Computed values

| Formula | System | Method | Remark | Result |
|---|---|---|---|---|
| ReF6 adsorbed on hydroxylated α-Al2O3(0001), with 15.3 bridging OH per nm² | coverage 0.73 per nm², intact | r2SCAN+rVV10 | a bond of the surface opens | adsorption-induced deformation energy of the surface 3.93 eV; adsorbate preparation energy 3.41 eV; adsorbate-surface interaction energy relative to the deformed fragments -8.58 eV; E$_{ads}$,nl (nonlocal dispersion part of the adsorption energy) -0.43 eV |
| SnCl$_{4}$/m-HfO$_{2}$($\bar{1}$11) adsorption system, fluorinated surface with 18.3 fluorine atoms/nm² | non-dissociative adsorption, θ = 0.76 nm⁻² | r2SCAN+rVV10 | the surface is metastable, as it has a lower form | adsorption-induced deformation energy of the surface 0.03 eV; adsorbate preparation energy 0.02 eV; adsorbate-surface interaction energy relative to the deformed fragments -0.61 eV; E$_{ads}$,nl (nonlocal dispersion part of the adsorption energy) -0.39 eV; adsorption-induced change in zero-point energy 0.01 eV; harmonic wavenumber of the highest-frequency adsorbate mode 403 cm-1 |
| SiMe3(NEt2) adsorbed on amorphous SiO2 with 4.1 F per nm² | non-dissociative adsorption, θ = 0.69 nm⁻² | r2SCAN+rVV10 | one small patch, and a learned potential made the glass; the surface is metastable, as it has a lower form | adsorption-induced deformation energy of the surface 0.01 eV; adsorbate preparation energy 0.07 eV; adsorbate-surface interaction energy relative to the deformed fragments -0.73 eV; E$_{ads}$,nl (nonlocal dispersion part of the adsorption energy) -0.55 eV |
| AlMe2(OiPr) adsorbed on Ir(111), with a quarter layer of O in fcc hollows (2×2) | non-dissociative adsorption, θ = 0.98 nm⁻² | r2SCAN+rVV10 | at best metastable, as a reacted form is lower in r2SCAN+rVV10 | adsorption-induced deformation energy of the surface 0.27 eV; adsorbate preparation energy 0.93 eV; adsorbate-surface interaction energy relative to the deformed fragments -3.61 eV; E$_{ads}$,nl (nonlocal dispersion part of the adsorption energy) -0.76 eV |
| Hf(NEt2)4 adsorbed on β-Si3N4(0001) with 6.0 NH2 and 6.0 NH per nm² | coverage 0.67 per nm², intact | r2SCAN+rVV10 | - | adsorption-induced deformation energy of the surface 0.02 eV; adsorbate preparation energy 0.19 eV; adsorbate-surface interaction energy relative to the deformed fragments -1.18 eV; E$_{ads}$,nl (nonlocal dispersion part of the adsorption energy) -0.81 eV |
| tricarbonyl(1,3-cyclohexadiene)ruthenium adsorbed on Ru(0001), with a quarter layer of O in hcp hollows (2×2) | coverage 0.99 per nm², intact | r2SCAN+rVV10 | - | adsorption-induced deformation energy of the surface 0.93 eV; adsorbate preparation energy 2.54 eV; adsorbate-surface interaction energy relative to the deformed fragments -7.28 eV; E$_{ads}$,nl (nonlocal dispersion part of the adsorption energy) -1.19 eV |
| MgCp2 adsorbed on fluorinated monoclinic ZrO2(-111), with 18.0 F per nm² | non-dissociative adsorption, θ = 0.75 nm⁻² | r2SCAN+rVV10 | partly dissociated, with a bond stretched by over 18%; the surface is metastable, as it has a lower form; a bond of the surface opens | adsorption-induced deformation energy of the surface 2.47 eV; adsorbate preparation energy 2.33 eV; adsorbate-surface interaction energy relative to the deformed fragments -5.77 eV; E$_{ads}$,nl (nonlocal dispersion part of the adsorption energy) -0.67 eV |
| SiMe4 adsorbed on Si(100)-(2×1), with one H on each dimer atom | non-dissociative adsorption, θ = 0.85 nm⁻² | r2SCAN+rVV10 | - | adsorption-induced deformation energy of the surface 0.00 eV; adsorbate preparation energy 0.00 eV; adsorbate-surface interaction energy relative to the deformed fragments -0.28 eV; E$_{ads}$,nl (nonlocal dispersion part of the adsorption energy) -0.23 eV |
| bis(1-dimethylamino-2-propoxo)copper adsorbed on bare Cu(111) | non-dissociative adsorption, θ = 0.67 nm⁻² | r2SCAN+rVV10 | partly dissociated, with a bond stretched by over 18% | adsorption-induced deformation energy of the surface 0.27 eV; adsorbate preparation energy 1.70 eV; adsorbate-surface interaction energy relative to the deformed fragments -4.77 eV; E$_{ads}$,nl (nonlocal dispersion part of the adsorption energy) -1.16 eV |
| Sn(NMe2)4 adsorbed on TiN(111), with a full layer of O in the places of the next N, and H on one O in three | non-dissociative adsorption, θ = 1.08 nm⁻² | r2SCAN+rVV10 | an idealized termination; at best metastable, as a reacted form is lower in r2SCAN+rVV10 | adsorption-induced deformation energy of the surface 0.00 eV; adsorbate preparation energy 0.03 eV; adsorbate-surface interaction energy relative to the deformed fragments -0.83 eV; E$_{ads}$,nl (nonlocal dispersion part of the adsorption energy) -0.64 eV |